{"compound": "W/Ag(111) (single adatom, 1.5% biaxial tensile strain)", "method": "transition-state theory on r2SCAN+rVV10", "remark": "not checked against measurements; only a scale, as the barrier is under 3 kT", "per-path rate constant for hopping in the lowest-barrier direction at 25 °C [s⁻¹]": 2.7e+11, "per-path rate constant for hopping in the lowest-barrier direction at 100 °C [s⁻¹]": 3.5e+11, "per-path rate constant for hopping in the lowest-barrier direction at 250 °C [s⁻¹]": 4.8e+11, "per-path rate constant for hopping in the lowest-barrier direction at 400 °C [s⁻¹]": 5.8e+11}
{"compound": "isolated Rh adatom on clean β-Mo2N(001)", "method": "transition-state theory on RPBE with rev-vdW-DF2's prefactor", "remark": "the same calculation in r2SCAN+rVV10 missed its lab check on barriers", "per-path rate constant for hopping in the lowest-barrier direction at 25 °C [s⁻¹]": 5.1e-07, "per-path rate constant for hopping in the lowest-barrier direction at 100 °C [s⁻¹]": 0.0025, "per-path rate constant for hopping in the lowest-barrier direction at 250 °C [s⁻¹]": 40, "per-path rate constant for hopping in the lowest-barrier direction at 400 °C [s⁻¹]": 8600}
{"compound": "one Ge atom adsorbed on O-covered TiN(111) (1 ML O at the positions of the next N plane)", "method": "transition-state theory on rev-vdW-DF2 with r2SCAN+rVV10's prefactor", "remark": "the same calculation in r2SCAN+rVV10 missed its lab check on barriers; an idealized termination", "per-path rate constant for hopping in the lowest-barrier direction at 25 °C [s⁻¹]": 2.4e+08, "per-path rate constant for hopping in the lowest-barrier direction at 100 °C [s⁻¹]": 1.6e+09, "per-path rate constant for hopping in the lowest-barrier direction at 250 °C [s⁻¹]": 1.4e+10, "per-path rate constant for hopping in the lowest-barrier direction at 400 °C [s⁻¹]": 4.8e+10}
{"compound": "lone tin adatom on monolayer MoTe2", "method": "transition-state theory on HSE06//r2SCAN+rVV10", "remark": "the same calculation in r2SCAN+rVV10 missed its lab check on barriers; functionals disagree on its spin; the prefactor is assumed, and may be tenfold off", "per-path rate constant for hopping in the lowest-barrier direction at 25 °C [s⁻¹]": 1e+11, "per-path rate constant for hopping in the lowest-barrier direction at 100 °C [s⁻¹]": 3e+11}
{"compound": "Os adatom on Ni(100)", "method": "transition-state theory on r2SCAN+rVV10 with RPBE's prefactor", "remark": "this method missed its lab check on barriers", "per-path rate constant for hopping in the lowest-barrier direction at 25 °C [s⁻¹]": 8.1e-07, "per-path rate constant for hopping in the lowest-barrier direction at 100 °C [s⁻¹]": 0.0042, "per-path rate constant for hopping in the lowest-barrier direction at 250 °C [s⁻¹]": 73, "per-path rate constant for hopping in the lowest-barrier direction at 400 °C [s⁻¹]": 16000}
{"compound": "Si adatom on Hf(0001)", "method": "transition-state theory on PBEsol", "remark": "the same calculation in r2SCAN+rVV10 missed its lab check on barriers", "per-path rate constant for hopping in the lowest-barrier direction at 25 °C [s⁻¹]": 2.9e+09, "per-path rate constant for hopping in the lowest-barrier direction at 100 °C [s⁻¹]": 1.3e+10, "per-path rate constant for hopping in the lowest-barrier direction at 250 °C [s⁻¹]": 7e+10, "per-path rate constant for hopping in the lowest-barrier direction at 400 °C [s⁻¹]": 1.8e+11}
{"compound": "a single Pt adatom on monolayer MoSe2", "method": "transition-state theory on PBEsol with r2SCAN+rVV10's prefactor", "remark": "the same calculation in r2SCAN+rVV10 missed its lab check on barriers", "per-path rate constant for hopping in the lowest-barrier direction at 25 °C [s⁻¹]": 8.7, "per-path rate constant for hopping in the lowest-barrier direction at 100 °C [s⁻¹]": 2000, "per-path rate constant for hopping in the lowest-barrier direction at 250 °C [s⁻¹]": 980000, "per-path rate constant for hopping in the lowest-barrier direction at 400 °C [s⁻¹]": 3e+07}
{"compound": "Sn adatom on Pt(111)", "method": "transition-state theory on RPBE with r2SCAN+rVV10's prefactor", "remark": "the same calculation in r2SCAN+rVV10 missed its lab check on barriers; only a scale, as the barrier is under 3 kT", "per-path rate constant for hopping in the lowest-barrier direction at 400 °C [s⁻¹]": 1.1e+11}